Simulation summary

L21 AlNi₂Sc, r²SCAN geometry; r²SCAN; average Fermi velocity 5.35 ×10⁵ m/s
Zr3O (R32), r2SCAN structure; GGA-PBEsol; average Fermi velocity 2.35 ×10⁵ m/s
GePdTi (No. 62), r2SCAN-optimized geometry with lattice parameters b < a < c; r²SCAN (remark: its Fermi surface is small, so slight doping could change this greatly); average Fermi velocity 2.19 ×10⁵ m/s
Ta3Be2 (P4/mbm), r2SCAN structure; GGA-PBEsol; average Fermi velocity 4.00 ×10⁵ m/s
AlCY₃ (No. 221), r²SCAN geometry; r²SCAN (remark: its Fermi surface is small, so slight doping could change this greatly); average Fermi velocity 2.65 ×10⁵ m/s
CIY (No. 12), r2SCAN-optimized geometry with lattice parameters b < a < c; LAK (remark: without dispersion, so weakly bound layers or chains may lie too far apart); average Fermi velocity 5.42 ×10⁵ m/s
Ca₃Pb (No. 221), r²SCAN geometry; r²SCAN (remark: its Fermi surface is small, so slight doping could change this greatly; it has a gap, or nearly one, in some functional, so may be no metal; the lattice has imaginary phonons at 295 K in one or more functionals); average Fermi velocity 2.59 ×10⁵ m/s
Mg2Ga (P-62c), r2SCAN structure; HSE; average Fermi velocity 7.81 ×10⁵ m/s
CaMgPb (No. 62), r2SCAN-optimized geometry with lattice parameters b < a < c; r²SCAN (remark: its Fermi surface is small, so slight doping could change this greatly); average Fermi velocity 2.63 ×10⁵ m/s
CrB-type BTa, structure optimized with r2SCAN, axes chosen so that b > a > c; r2SCAN + spin-orbit coupling; average Fermi velocity 7.14 ×10⁵ m/s
LaNiPO (P4/nmm), r2SCAN structure; r²SCAN; average Fermi velocity 5.55 ×10⁵ m/s
rock-salt HfN (Fm-3m), r2SCAN structure; r2SCAN + spin-orbit coupling; average Fermi velocity 11.7 ×10⁵ m/s
Ni3Ti-type HfPt₃, r²SCAN geometry; LAK; average Fermi velocity 6.24 ×10⁵ m/s
β-HNiZr (No. 63), r2SCAN-relaxed structure, a < c < b; HSE; average Fermi velocity 5.74 ×10⁵ m/s
Sc2RuIn (P4/mmm), r2SCAN structure; HSE; average Fermi velocity 8.21 ×10⁵ m/s
Ca₂Sn₆Zn₃ (No. 63), structure optimized with r2SCAN, axes chosen so that b > a > c; r²SCAN; average Fermi velocity 7.18 ×10⁵ m/s
AuLaSb (No. 194), r²SCAN geometry; HSE (remark: without dispersion, so weakly bound layers or chains may lie too far apart; its Fermi surface is small, so slight doping could change this greatly; this method found a gap on its coarse mesh, which may be false); average Fermi velocity 5.33 ×10⁵ m/s
Ru2Al3 (I4/mmm), r2SCAN structure; r2SCAN + spin-orbit coupling; average Fermi velocity 6.54 ×10⁵ m/s
ScRe2O6 (P21/c), r2SCAN structure, axes b < c < a; r²SCAN; average Fermi velocity 2.70 ×10⁵ m/s
CaAg (Cmcm), r2SCAN structure, axes a < c < b; GGA-PBEsol; average Fermi velocity 6.74 ×10⁵ m/s
Pd5CdSe (P4/mmm), r2SCAN structure; r2SCAN + spin-orbit coupling; average Fermi velocity 4.78 ×10⁵ m/s
Co₂Ga₇Mg₃ (No. 15), r2SCAN-relaxed structure, a < c < b; r²SCAN; average Fermi velocity 4.40 ×10⁵ m/s
CaIn₄Ir (No. 51), relaxed using the r2SCAN functional, b the shortest axis and a the longest; HSE; average Fermi velocity 8.71 ×10⁵ m/s
eta-AuSn₄ (No. 68), structure optimized with r2SCAN, axes chosen so that b > a > c; r2SCAN + spin-orbit coupling; average Fermi velocity 8.46 ×10⁵ m/s